Pt4Sn3GeSe4 [P1] by hybrid DFT (HSE06) → excess enthalpy over a mechanical mixture of Pca21 PtSnSe and Pca21 PtGeSe 16.35 meV per atom